First-principles data

When Cd4S3Te [Pmm2] is calculated with PBE, the incompressibility is 48 GPa. We ran MACE-MPA-0 (machine-learned potential) on the (100) facet of CsAuO [Cmcm] (8.7 Å thick film) and found that its specific surface energy is 0.24 J/m^2. We ran PBE on the (11-20) facet of HfZrN2 [P-6m2] (9.4 Å thick film) (remark: doubtful: it includes the strain energy of another functional's geometry) and found that its specific surface energy is 2.72 J/m^2. When neutral interstitial carbon in Nb2AlC MAX phase [P6_3/mmc] (32-atom cell, chemical potentials of the pure elements) is calculated with PBE, the ΔE_f is 0.93 eV.